Q: What does PET-OMat-S (machine-learned potential) give for the (11-20) surface of Si3C [R3m] (9.9 Å film)?
A: The surface energy is 0.79 J/m².

Task: estimate the r2SCAN+rVV10 result for a (11-20) slab of O3-NaCoO2 [R-3m] (8.7 Å thick film).
Answer: electron affinity χ 3.18 eV

Task: estimate the DFT (PBE) result for a (110) slab of InP (6.2 Å thick film) (remark: doubtful: it includes the strain energy of another functional's geometry).
Answer: surface energy 0.62 J/m²
Measurements on the (110) surface of InP (F-43m) find a surface energy of 0.86 J/m² ((110) face, fracture surface energy).

Task: estimate the r2SCAN+D3(BJ) result for TiSnSe2Te2 [Pm].
Answer: average interlayer distance d 6.404 Å

Task: estimate the DFT (PBE) result for beta-Sn3N4 [P63/m].
Answer: mean atomic volume 17.2 Å^3/atom

Q: What does SevenNet-0 (machine-learned potential) give for Si3GeO8 [P-4m2]?
A: The heat of formation is -2.51 eV/atom.

Task: estimate the r2SCAN+D3(BJ) result for a sheet of In2TeSe [R3m] (1 layer).
Answer: theoretical smallest valence-to-conduction band gap at the same k-point 1.583 eV

Q: What does DFT (PBEsol) give for BaFe2P2 [I4/mmm]?
A: The heat of formation is -0.90 eV/atom.

Task: estimate the DFT (PBEsol) result for the (100) surface of PtNiGe [Pmmn] (7.0 Å film).
Answer: average nearest-neighbor distance ⟨dNN⟩ 2.359 Å, vertical distance between the film's topmost and bottommost nuclei 6.129 Å and minimum distance between any two atoms 2.296 Å

Q: What does DFT (LDA) give for a (11-20) slab of InGaNSb [R3m] (7.8 Å thick film)?
A: The electron affinity χ is 4.46 eV.

Task: estimate the DFT (PBE) result for Ag2As2S3Te2Se [Cm] (remark: doubtful: the cell and its end members may not have kept one structure).
Answer: mixing energy relative to Ag2As2S3Te3 and Ag2As2S3Se3 in the Cm structure 7.590 meV/atom

Task: estimate the DFT (PBE) result for η-Fe2C.
Answer: net spin moment 1.05 μ_B/atom
In experiments on Fe2C (ε), the saturation moment per atom is 1.15 μB.